compound; space group; case; method; result
L21 TiFe2Sn; -; neutral Vac_{Sn} center, simulation box of 32 atoms; PBEsol; "D(E) averaged from about 0.4 eV below to about 0.4 eV above EF 0.866 states/eV per atom; spin polarization P close to the Fermi level -29.80 %; total magnetic moment per cell 2.992 Bohr magnetons; max. atomic spin moment ms 0.469 Bohr magnetons"
W3AlC2; P63/mmc; -; PBE; D(E) averaged from about 0.4 eV below to about 0.4 eV above EF 0.626 states/eV per atom